DFT results

[RPBE ΔSCF on r2SCAN+rVV10 geometries] bare C54-TiSi2(001), C atom (in C6O5W; bonded to O and W; C-O 1.15 Å, C-W 2.00 Å; one of 2 alike) of reacted W(CO)6 (split into C6O5W (on Si and Ti) and O (on Si and Ti)), coverage 0.64 per nm² (remark: its lab check passed, but had no case like this; the thin slab distorts; the surface is metastable, as it has a lower form; other products may be lower; a charge-transfer final state, so the main line may lie higher): BE(C 1s) relative to the Fermi edge with single-line experimental calibration = 285.99 eV
[r2SCAN ΔSCF on r2SCAN+rVV10 geometries] clean Ge(100)-p(2×2) surface with asymmetric dimers, C atom (bonded to H, 2 C and Ru; one of 9 alike) of intact adsorbed RuCp2, adsorbed at a surface density of 0.78 × 10¹⁴ per cm² (remark: its lab check passed, but had no case like this; partly dissociated, with a bond stretched by over 18%): C 1s binding energy (referenced to the vacuum level of the adsorbate-free surface, calibrated to one measured line) = 289.69 eV
[RPBE ΔSCF on r2SCAN+rVV10 geometries] pristine Cu(111), C atom (bonded to 3 H and As; one of 3 alike) of intact adsorbed AsMe3, adsorbed at a surface density of 1.14 × 10¹⁴ per cm² (remark: its lab check passed, but had no case like this; the hole is probably overscreened in this small cell): BE(C 1s) relative to the Fermi edge with single-line experimental calibration = 284.74 eV
[r2SCAN ΔSCF on r2SCAN+rVV10 geometries] hydroxyl-covered (0001) face of alpha-Al2O3 bearing 15.3 bridged OH groups per square nanometre, C atom (in a molecule with no bond to the surface; bonded to 3 H and C) of intact adsorbed butanal, adsorbed at a surface density of 0.73 × 10¹⁴ per cm²: C 1s binding energy (referenced to the vacuum level of the adsorbate-free surface, calibrated to one measured line) = 289.81 eV
[RPBE ΔSCF on r2SCAN+rVV10 geometries] pristine Mo(110), C atom (bonded to H, 2 C and Hf, and to Mo of the surface) of intact adsorbed Hf(MeCp)2Me(OMe), adsorbed at a surface density of 0.65 × 10¹⁴ per cm² (remark: its lab check passed, but had no case like this; partly dissociated, with a bond stretched by over 18%; at best metastable, as a reacted form is lower): BE(C 1s) relative to the Fermi edge with single-line experimental calibration = 284.73 eV
[RPBE ΔSCF on r2SCAN+rVV10 geometries] H-covered Ru(0001) (θ = 1 ML, fcc sites), C atom (bonded to 2 H, N and C; one of 4 alike) of intact adsorbed SiH2(NEt2)2, adsorbed at a surface density of 0.63 × 10¹⁴ per cm² (remark: its lab check passed, but had no case like this; at best metastable, as a reacted form is lower): BE(C 1s) relative to the Fermi edge with single-line experimental calibration = 285.47 eV
[r2SCAN ΔSCF on r2SCAN+rVV10 geometries] pristine Co(0001), C atom (bonded to 2 O and C, and to Co of the surface) of intact adsorbed CF3COOH, adsorbed at a surface density of 1.19 × 10¹⁴ per cm² (remark: its lab check passed, but had no case like this): BE(C 1s) relative to the Fermi edge with single-line experimental calibration = 286.34 eV
[r2SCAN ΔSCF on r2SCAN+rVV10 geometries] pristine Rh(111), C atom (in CO; bonded to O, and to 3 Rh of the surface) of the adsorbed product of the step Ni(CO)4 → Ni(CO)3* + CO*, adsorbed at a surface density of 1.01 × 10¹⁴ per cm² (remark: its lab check passed, but had no case like this; the product may have lower forms): BE(C 1s) relative to the Fermi edge with single-line experimental calibration = 285.25 eV